Computed values

| compound | case | theory | remark | result |
|---|---|---|---|---|
| silanol-terminated SiO2(101) in the α-cristobalite structure, α_OH = 4.9 OH/nm² (single silanols only) | reaction O-SnMe(NMe2)2* + O3 → O-Sn(NMe2)2(OOOMe)* (oxidant's insertion; following O-H* + SnMe(NMe2)3 → O-SnMe(NMe2)2* + HNMe2; the grafted Sn is bonded to one O of the surface), 1.63 nm² supercell | transition-state theory on RPBE//r²SCAN+rVV10 | not checked against measurements; a spin crossing wasn't calculated; a structure isn't fully relaxed; its electronic state is in doubt; one determinant describes ozone poorly; the surface has already gained unpaired spins | log10 of the rate constant of crossing the barrier in s⁻¹ (from the adsorbed state, 100 °C) -0.1; log10 of the rate constant of crossing the barrier in s⁻¹ (from the adsorbed state, 200 °C) 2.6; log10 of the rate constant of crossing the barrier in s⁻¹ (from the adsorbed state, 300 °C) 4.4 |
| (0001)-oriented beta-Si3N4 with surface concentrations of 6.0 NH2/nm2 and 6.0 NH/nm2 | reaction N-H* + InEt3 → N-InEt2* + C2H6 (first ligand exchange), cell area 1.50 nm² | transition-state theory on rev-vdW-DF2//r²SCAN+rVV10 | r2SCAN+rVV10 missed its lab check on barriers | log10 of the rate constant of crossing the barrier in s⁻¹ (from the adsorbed state, 100 °C) -2.0; log10 of the rate constant of crossing the barrier in s⁻¹ (from the adsorbed state, 200 °C) 1.2; log10 of the rate constant of crossing the barrier in s⁻¹ (from the adsorbed state, 300 °C) 3.2; log10 of the rate constant of crossing the barrier in s⁻¹ (from the adsorbed state, 400 °C) 4.7 |
| Si(100)-(2×1):H with one H per dimer atom | etch step (*Si)SiI3 → *SiI + SiI2(g) (SiI2 leaving; once the site has reacted with 2 HI), cell area 1.18 nm² | transition-state theory on HSE06-D3(BJ)//r²SCAN+rVV10 | r2SCAN+rVV10 missed its lab check on barriers; the products lie above the transition state | log10 of the rate constant of crossing the barrier in s⁻¹ (25 °C) -7.2; log10 of the rate constant of crossing the barrier in s⁻¹ (250 °C) 1.6; log10 of the rate constant of crossing the barrier in s⁻¹ (600 °C) 6.2 |
| Ge(110), with one F on each top Ge atom | etch step (*Ge)GeF3 + *Ge-F → *Ge + *Ge + GeF4(g) (GeF4 leaving, with a neighbour's F; once the site has reacted with 2 F2), 1.36 nm² cell | transition-state theory on HSE06-D3(BJ)//r²SCAN+rVV10 with a ωB97M-V cluster correction | r2SCAN+rVV10 missed its lab check on barriers | log10 of the rate constant of crossing the barrier in s⁻¹ (25 °C) -6.0; log10 of the rate constant of crossing the barrier in s⁻¹ (250 °C) 2.1; log10 of the rate constant of crossing the barrier in s⁻¹ (600 °C) 6.4 |